DFT results

Task: estimate the RPBE//r²SCAN+rVV10 result for the reaction Ti(NMe2)3* → Ti(NMe2)2* + NMe2* (further dissociation; following Ti(NMe2)4 → Ti(NMe2)3* + NMe2*; the grafted Ti is bonded to three Cu of the surface) on bare Cu(111) surface (0.88 nm² cell) (remark: not checked against measurements; a structure isn't fully relaxed; the saddle may be that of another motion).
Answer: ΔE‡ 2.07 eV and backward reaction barrier 0.05 eV

Q: What does rev-vdW-DF2//r²SCAN+rVV10 give for the reaction O-GaMe2* + AcOH → O-GaMe(OAc)* + CH4 (co-reactant's ligand exchange; following O-H* + GaMe3 → O-GaMe2* + CH4; the grafted Ga is bonded to one O and one OH of the surface) on α-cristobalite SiO2(101) with a single-silanol surface concentration of 4.9 × 10¹⁴ cm⁻² (1.63 nm² cell) (remark: r2SCAN+rVV10 missed its lab check on barriers)?
A: The energy barrier relative to the adsorbed reactants is 0.72 eV, the energy of the transition state with respect to the infinitely separated reactants is -0.21 eV and the reverse energy barrier from the product state before desorption is 0.85 eV.

Task: estimate the r²SCAN+rVV10 result for the etch step Br2(g) → Br (on 1 Hf and 1 O) + Br (on 2 Hf), with the surface's Hf-O formed, and Hf-O parted (Br2 breaking its Br-Br bond) on bare monoclinic HfO2(001) (1.06 nm² cell) (remark: not checked against measurements; a higher saddle may lie on the way; the saddle covers only a later part of the step; the surface is metastable, as it has a lower form).
Answer: activation barrier relative to the adsorbed state 0.53 eV and ETS relative to the separated reactants -1.12 eV

Q: What does rev-vdW-DF2//r²SCAN+rVV10 give for the reaction AlCl3(g) + H* → AlCl2* + HCl(g) (exchange with a surface group; the molecule's Cl atom bonds to the surface group's H atom, and the rest of the molecule stays on the surface) at a surface N atom on H/InN(000-1) (H on three top atoms in four, 1.30 nm² cell) (remark: not checked against measurements)?
A: The activation barrier relative to the adsorbed state is 2.75 eV, the TS energy vs. separated reactants is -0.67 eV, the barrier for the back reaction out of an intermediate is 0.52 eV and the overall energy barrier including desorption (largest rise from any state to a later one) is 2.96 eV.

Q: What does PBE0-D3(BJ) on r²SCAN+rVV10 geometries give for the reaction Si-C + CH3OH → Si-OCH3 + H-C of one molecule with one Si-C bond in amorphous SiBCN with 8% H (modelled as Si28B24N54C8H10) (mean over 3 typical bonds) (remark: barely checked against measurements; the glass is a bond-switching model; this glass's gap and easiest reactions may be those of defects; probably about 0.2 eV too low, to judge by coupled cluster on molecules; many such bonds gave no path; at some sites the attacked bond doesn't fully break; at some sites it includes the molecule's move from another atom, where it may react more easily)?
A: The activation energy Ea from the lowest-energy pre-reaction state at the bond is 4.09 eV.

Task: estimate the HSE06-D3(BJ)//r²SCAN+rVV10 result for the reaction GeH3C4H9(g) → GeH2C4H9* + H* (dissociative adsorption) at the two atoms of one dimer (bare Ge and bare Ge) on otherwise H-covered Ge(001)-2×1 (2.56 nm² cell) (remark: r2SCAN+rVV10 missed its lab check on barriers).
Answer: activation barrier relative to the adsorbed state 0.51 eV, TS energy vs. separated reactants -0.23 eV, backward reaction barrier 1.94 eV and energetic span of the reaction path (largest rise from any state to a later one) 0.51 eV

Task: estimate the PBE0-D3(BJ) on r²SCAN+rVV10 geometries result for the reaction Si-O + NH3 → Si-NH2 + H-O of one molecule with one Si-O bond in a-Zn2SiO4 (at one 1.64 Å bond picked as typical, with the attacked Si bonded to 4 O, and the leaving O to 1 Si and 2 Zn at angles of 121° and 125° to the bond) (remark: barely checked against measurements; a learned potential made the glass; other bonds change too; probably about 0.2 eV too low, to judge by coupled cluster on molecules; the search is unsure in glasses with a metal; the highest of 2 saddles; includes the molecule's move from another atom, where it may react more easily; a higher saddle may lie on the way).
Answer: activation energy Ea from the lowest-energy pre-reaction state at the bond 1.32 eV

Task: estimate the ωB97M-V//r²SCAN+rVV10 result for the reaction AsH3(g) → AsH2* + H* (dissociative adsorption; AsH2 goes to the Al atom and H to the Sb atom) at two bonded surface atoms (bare Al and bare Sb) on clean AlSb(110) (1.61 nm² cell) (remark: r2SCAN+rVV10 missed its lab check on barriers; a higher saddle may lie on the way).
Answer: activation barrier relative to the adsorbed state 1.33 eV, TS energy vs. separated reactants 0.52 eV and backward reaction barrier 0.89 eV

Task: estimate the RPBE//r²SCAN+rVV10 result for the ligand transfer F* + B(CH3)3 → CH3* + BF(CH3)2, which hands CH3 to a top Al atom (originally bonded to 6 F) on α-AlF3(01-12) at its sixfold site (1.92 nm² cell) (remark: r2SCAN+rVV10 missed its lab check on barriers; a higher saddle may lie on the way; the saddle may be that of another motion).
Answer: activation barrier relative to the adsorbed state 1.06 eV, ETS relative to the separated reactants 1.32 eV and transition-state energy relative to the adsorbed products 1.08 eV

Q: What does r²SCAN+rVV10 give for the reaction Sn-O + H2O → Sn-OH + H-O of one molecule with one Sn-O bond in amorphous ZnSnO3 (at one 2.02 Å bond picked for a low transition state, with the attacked Sn bonded to 5 O, and the leaving O to 1 Zn and 2 Sn at angles of 117° and 141° to the bond) (remark: barely checked against measurements; a learned potential made the glass; other bonds change too; probably about 0.2 eV too low, to judge by coupled cluster on molecules; the search is unsure in glasses with a metal; includes the molecule's move from another atom, where it may react more easily)?
A: The activation energy Ea from the lowest-energy pre-reaction state at the bond is 0.44 eV.

Q: What does HSE06-D3(BJ)//r²SCAN+rVV10 give for the reaction N-Ta(NH2)(NMe2)3* + NH3 → N-Ta(NH2)2(NMe2)2* + HNMe2 (co-reactant's ligand exchange; following N-H* + Ta(NMe2)5 → N-Ta(NMe2)4* + HNMe2 and then N-Ta(NMe2)4* + NH3 → N-Ta(NH2)(NMe2)3* + HNMe2; the grafted Ta is bonded to one NH of the surface) on β-phase Si3N4(0001) at coverages of 6.0 NH2 nm⁻² and 6.0 NH nm⁻² (1.50 nm² cell) (remark: r2SCAN+rVV10 missed its lab check on barriers)?
A: The energy barrier relative to the adsorbed reactants is 0.85 eV, the energy of the transition state with respect to the infinitely separated reactants is 0.45 eV, the reverse energy barrier from the product state before desorption is 0.40 eV and the overall energy barrier including desorption (largest rise from any state to a subsequent one) is 0.85 eV.

Q: What does r²SCAN+rVV10 give for the reaction H2S → SH* + H* (dissociative adsorption) on adsorbate-free rutile TiO2(110) (1.15 nm² cell) (remark: this method missed its lab check on barriers; sensitive to the slab's thickness)?
A: The activation barrier relative to the adsorbed state is 0.12 eV, the TS energy vs. separated reactants is -0.69 eV and the backward reaction barrier is 0.32 eV.

Q: What does HSE06-D3(BJ)//r²SCAN+rVV10 give for the reaction CH2* → CH* + H* (decomposition of an adsorbed fragment; the group's H moves to a surface Ge atom that is three or more bonds from its site) bridging neighbouring atoms of two dimers in one row (Ge and Ge) on otherwise clean Si(001)-2×1, with its top layer of Ge (2.36 nm² cell) (remark: r2SCAN+rVV10 missed its lab check on barriers; a state with two lone dangling bonds may have a lower, spin-polarized form; the surface rearranged as it relaxed)?
A: The reaction barrier is 2.71 eV and the ΔE‡_rev is 1.06 eV.

Q: What does r²SCAN+rVV10 give for the reaction La-O + H2S → La-SH + H-O of one molecule with one La-O bond in amorphous La2Si2O7 (at the bond with the lowest transition state found) (remark: barely checked against measurements; a learned potential made the glass; probably about 0.2 eV too low, to judge by coupled cluster on molecules; the search is unsure in glasses with a metal; the molecule may have easier ways to react; the attacked bond doesn't fully break)?
A: The activation energy Ea from the lowest-energy pre-reaction state at the bond is 0.18 eV.

Q: What does r²SCAN+rVV10 give for the etch step (*Si)2SiBr2 + H2O(g) → (*Si)SiBr2(OH) + *SiH (H2O breaking the Si-Si back bond; once the site has reacted with 1 Br2) on (100) silicon with a 2×1 dimer reconstruction and every dimer atom singly Br-terminated (1.18 nm² cell) (remark: this method missed its lab check on barriers; includes the strain of a crowded layer; one ligand starts as a bridge to another atom; other bonds change too)?
A: The activation barrier relative to the adsorbed reactants is 0.59 eV, the ETS (relative to separated reactants) is 0.35 eV, the ΔE‡_rev is 1.83 eV and the overall Ea (max. rise from any state to a later state) is 0.59 eV.

Task: estimate the r²SCAN+rVV10 result for the reaction Cl* + H* → HCl (ligand's removal by adsorbed hydrogen; following HCl → Cl* + H*) on bare Pt(111) surface (1.07 nm² cell) (remark: not checked against measurements; its electronic state is in doubt).
Answer: E_act, measured from the start of the reaction coordinate 0.94 eV, energy barrier of the reverse surface reaction, from adsorbed products 0.00 eV and overall energy barrier including desorption (largest rise from any state to a later one) 1.29 eV

Task: estimate the RPBE//r²SCAN+rVV10 result for the etch step *InCl2 + Cl2(g) → *InCl2-Cl + Cl (on 1 As) (Cl2 splitting its Cl-Cl bond; once the site has reacted with 2 Cl2) on clean InAs(110) (1.57 nm² cell) (remark: not checked against measurements; a higher saddle may lie on the way; a lower path may exist; the saddle covers only a later part of the step; the saddle may be that of another motion).
Answer: activation barrier relative to the adsorbed state 0.14 eV and ETS relative to the separated reactants 0.00 eV

Q: What does ωB97M-V//r²SCAN+rVV10 give for the reaction O-H* + Ta(NMe2)5 → O-Ta(NMe2)4* + HNMe2 (first ligand exchange) on hydroxylated monoclinic ZrO2(-111) with 2.3 terminal OH, 2.3 bridging OH and 2.3 H2O per nm² (1.33 nm² cell) (remark: r2SCAN+rVV10 missed its lab check on barriers)?
A: The activation barrier relative to the adsorbed state is 0.09 eV, the TS energy vs. separated reactants is -0.93 eV and the energy barrier of the reverse surface reaction, from adsorbed products is 0.59 eV.

Task: estimate the rev-vdW-DF2//r²SCAN+rVV10 result for the reaction H(g) + SiH2Cl* → SiH2* + HCl(g) (abstraction by a radical) at a surface C atom on otherwise hydrogen-terminated diamond(111) (a neighbouring C bears H, 0.88 nm² cell) (remark: r2SCAN+rVV10 missed its lab check on barriers).
Answer: activation barrier relative to the adsorbed state 0.31 eV, TS energy vs. separated reactants 0.19 eV, energy barrier of the reverse surface reaction, from adsorbed products 0.50 eV and overall energy barrier including desorption (largest rise from any state to a later one) 0.31 eV

Task: estimate the HSE06-D3(BJ)//r²SCAN+rVV10 result for the reaction O-SnI3* + H2O → O-SnI2(OH)* + HI (co-reactant's ligand exchange; following O-H* + SnI4 → O-SnI3* + HI; the grafted Sn is bonded to one O and one OH of the surface) on hydroxylated rutile SnO2(110), with 4.7 terminal OH and 4.7 bridging OH per nm² (1.29 nm² cell) (remark: r2SCAN+rVV10 missed its lab check on barriers; sensitive to the slab's thickness; the saddle may be that of another motion).
Answer: energy barrier relative to the adsorbed reactants 1.32 eV, energy of the transition state with respect to the infinitely separated reactants 0.63 eV, reverse energy barrier from the product state before desorption 0.02 eV and overall energy barrier including desorption (largest rise from any state to a subsequent one) 1.67 eV

Task: estimate the ωB97M-V//r²SCAN+rVV10 result for the reaction O-Ta(NMe2)4* + H2O → O-Ta(NMe2)3(OH)* + HNMe2 (co-reactant's ligand exchange; following O-H* + Ta(NMe2)5 → O-Ta(NMe2)4* + HNMe2; the grafted Ta is bonded to one O of the surface) on hexagonal La2O3(0001) hydroxylated to 10.0 OH/nm² (1.20 nm² cell) (remark: r2SCAN+rVV10 missed its lab check on barriers; a higher saddle may lie on the way; the barrier may be largely the molecule's release from another site).
Answer: activation barrier relative to the adsorbed state 0.83 eV, TS energy vs. separated reactants 0.05 eV and energy barrier of the reverse surface reaction, from adsorbed products 1.02 eV

Q: What does rev-vdW-DF2//r²SCAN+rVV10 give for the reaction H* + H* → H2(g) (recombinative desorption) at two top atoms that face each other across a trough (Ge-H and Sn-H) on H-terminated Ge(110) (1.36 nm² cell) (remark: r2SCAN+rVV10 missed its lab check on barriers)?
A: The ΔE‡ is 0.93 eV, the energy barrier of the reverse surface reaction, from adsorbed products is 0.11 eV and the overall energy barrier including desorption (largest rise from any state to a later one) is 0.93 eV.

Task: estimate the PBE0-D3(BJ) on r²SCAN+rVV10 geometries result for the reaction In-O + NH3 → In-NH2 + H-O of one molecule with one In-O bond in a-In2O3 (at the bond with the lowest transition state found) (remark: barely checked against measurements; a learned potential made the glass; probably about 0.2 eV too low, to judge by coupled cluster on molecules; the search is unsure in glasses with a metal).
Answer: activation energy Ea from the lowest-energy pre-reaction state at the bond 0.28 eV

Q: What does rev-vdW-DF2 on r²SCAN+rVV10 geometries give for the reaction Si-H + HCl → Si-Cl + H2 of one molecule with one Si-H bond in hydrogenated amorphous silicon carbonitride (SiCN:H) with 21% H (modelled as Si46N32C26H28) (at the bond with the lowest transition state found) (remark: barely checked against measurements; the glass is a bond-switching model; this glass's gap and easiest reactions may be those of defects; probably about 0.2 eV too low, to judge by coupled cluster on molecules)?
A: The activation energy Ea from the lowest-energy pre-reaction state at the bond is 0.89 eV.

Task: estimate the RPBE//r²SCAN+rVV10 result for the reaction Sb(CH3)3(g) → Sb(CH3)2* + CH3* (dissociative adsorption) at two atoms of one trimer (bare As and bare As) on clean GaAs(111)B-2×2 (1.66 nm² cell) (remark: r2SCAN+rVV10 missed its lab check on barriers; a lower path may exist).
Answer: activation barrier relative to the adsorbed state 2.42 eV, TS energy vs. separated reactants 2.69 eV and energetic span of the reaction path (largest rise from any state to a later one) 2.69 eV

Task: estimate the RPBE//r²SCAN+rVV10 result for the etch step (*N)(*O)2SiF + HF(g) → (*N)(*O)SiF2 + *OH (HF breaking the Si-O back bond, with a neighbouring group of the surface as the proton's relay) on amorphous Si2N2O with 1.7 NH2, 3.4 OH and 3.4 NH per nm² (at the Si that starts bonded to F at 1.59, O at 1.62, O at 1.62 and N at 1.70 Å, whose 1.62 Å bond breaks, 1.18 nm² cell) (remark: r2SCAN+rVV10 missed its lab check on barriers; its edge-sharing tetrahedra may be unusually reactive; one patch of a glass that a learned potential made; one site of one small amorphous model; the saddle may be that of another motion; the surface is metastable, as it has a lower form).
Answer: activation barrier relative to the adsorbed reactants 1.98 eV, ETS (relative to separated reactants) 1.49 eV and ΔE‡_rev 1.47 eV

Task: estimate the rev-vdW-DF2 on r²SCAN+rVV10 geometries result for the reaction In-O + NH3 → In-NH2 + H-O of one molecule with one In-O bond in a-InGaZnO4 (at the bond with the lowest transition state found) (remark: barely checked against measurements; a learned potential made the glass; probably about 0.2 eV too low, to judge by coupled cluster on molecules; the search is unsure in glasses with a metal; includes the molecule's move from another atom, where it may react more easily).
Answer: activation energy Ea from the lowest-energy pre-reaction state at the bond 0.53 eV

Task: estimate the r²SCAN+rVV10 result for the reaction B2H6(g) → BH3* + BH3(g) (dissociative adsorption; one BH3 stays on the Ge atom) at the two atoms of one dimer (bare Ge and bare P) on otherwise H-terminated Ge(001)-(2×1) (2.56 nm² cell) (remark: this method missed its lab check on barriers; a lower path may exist; no saddle was found).
Answer: activation barrier relative to the adsorbed state 1.52 eV

Q: What does r²SCAN on r²SCAN+rVV10 geometries give for the reaction Te-O + NH3 → Te-NH2 + H-O of one molecule with one Te-O bond in a-TeO2 (mean over 3 typical bonds) (remark: barely checked against measurements; a learned potential made the glass; probably about 0.2 eV too low, to judge by coupled cluster on molecules; many such bonds gave no path; at some sites the attacked bond doesn't fully break; at some sites a higher saddle may lie on the way; at some sites it includes the molecule's move from another atom, where it may react more easily)?
A: The activation energy Ea from the lowest-energy pre-reaction state at the bond is 1.78 eV.

Q: What does RPBE//r²SCAN+rVV10 give for the reaction B(C2H5)3(g) → B(C2H5)2* + C2H5* (dissociative adsorption; B(C2H5)2 goes to the N atom and C2H5 to the Al atom) at two top atoms that face each other across a trough (bare Al and bare N) on clean AlN(10-10) (1.23 nm² cell) (remark: r2SCAN+rVV10 missed its lab check on barriers)?
A: The energy barrier relative to the adsorbed reactants is 0.27 eV, the energy of the transition state with respect to the infinitely separated reactants is 0.41 eV, the ΔE‡_rev is 0.36 eV and the overall reaction barrier, taken as the largest uphill energy difference from any earlier to any later state is 0.41 eV.

Q: What does rev-vdW-DF2//r²SCAN+rVV10 give for the ligand transfer F* + HCOOH → HCOO* + HF, which hands HCOO to a top Ga atom (originally bonded to 5 F) on GaF3(01-12) at its fivefold site (2.01 nm² cell) (remark: r2SCAN+rVV10 missed its lab check on barriers; a lower path may exist)?
A: The activation barrier relative to the adsorbed state is 1.22 eV, the ETS relative to the separated reactants is -0.42 eV, the transition-state energy relative to the adsorbed products is 1.76 eV and the overall barrier including desorption (largest rise from any state to a later one) is 1.22 eV.

Q: What does HSE06-D3(BJ)//r²SCAN+rVV10 give for the ligand transfer Cl* + Al(CH3)3 → CH3* + AlCl(CH3)2, which hands CH3 to a top Co atom (originally bonded to 5 Cl) on (10-14) CoCl2 surface (1.49 nm² cell) (remark: r2SCAN+rVV10 missed its lab check on barriers; a higher saddle may lie on the way; a lower path may exist)?
A: The activation barrier relative to the adsorbed state is 0.96 eV, the ETS relative to the separated reactants is -0.08 eV and the overall barrier including desorption (largest rise from any state to a later one) is 1.80 eV.